{"formula": "LaCoGe3", "sg": "I4mm", "xc": "r²SCAN", "ρ_calc [g/cm^3]": 7.43, "energy of cohesion [eV atom⁻¹]": 4.63, "electronic density of states at the Fermi level N(E_F) [per eV per atom]": 0.352}
{"formula": "Eu2NF2", "sg": "P-3m1", "xc": "r²SCAN", "remark": "the magnetic order is undecided", "net magnetic moment μ [μB per atom]": 2.60}
{"formula": "OV (q = 0) in zinc-blende SiC with Ge and C on the cap and back sites, respectively, and strain components (−0.1%, −1.5%, +2%)", "xc": "r²SCAN hyperfine tensor", "¹³C anisotropic hyperfine parameter b (C1 site) [MHz]": 32.5}
{"formula": "Al Σ5(210) with Ca and Cu", "xc": "Our DFT code (PBE)", "γ_GB [J/m²]": -0.290, "work of separation (WoS) [J/m²]": 1.73, "segregation energy E_seg [eV per solute]": -0.921}
{"formula": "Mg-doped (10^19.25 cm⁻³) GaAs alloyed with 25% GaP and grown at 725 °C with an anion share of 0.7", "xc": "VASP (PBEsol with hybrid band edges)", "log10 of the hole concentration in cm⁻³": 18.74, "E_A − E_V [eV]": 0.0250, "log10 of the compensating charge density in e/cm³": 18.67, "supersaturation Δμ [eV]": 0.284}
{"formula": "GaSb grown at 600 °C (anion share 0.5) with Zn at a doping level of 10^18.77 cm⁻³", "xc": "Our DFT code (r²SCAN)", "remark": "an upper limit", "log10 of the compensating charge density in e/cm³": 12}
{"formula": "LiReO2F4", "sg": "P-42_1m", "xc": "HSE06+D3", "ΔH_f [eV atom⁻¹]": -2.24}
{"formula": "ThZrIr2Sb2", "sg": "I-42d", "xc": "HSE06", "calculated band gap [eV]": 1.69}